## SnPtSe4, two-dimensional structure, -1.2% uniaxial strain in its plane, at right angles to a shortest lattice vector
PBE0@PBE results
calculated direct band gap: 2.538 eV

## YGaAlN3 [Imm2]
HSE06@PBE results
calculated direct band gap: 2.412 eV